DFT results

Calculations on an In atom (bonded to 5 O; 3.90 Å from the defect) at an O vacancy holding one H (charge -1; as H on metal; the missing O was bonded to 2 In and 2 Ga; nearest metals In at 1.9 Å, Ga at 2.1 Å, In at 2.2 Å, Ga at 2.3 Å and Ga at 3.4 Å) in amorphous In-Ga oxide (In:Ga = 2:1) with LAK on r2SCAN geometries (remark: such values missed their lab check, which had only other elements; a learned potential made the glass; it may ionize in a larger cell; metals trap two of the electrons, and in HSE06 such forms are almost never as stable as charge +1; includes a lasting rearrangement of the glass) yield a ¹¹⁵In NQCC (C_Q) of -321 MHz.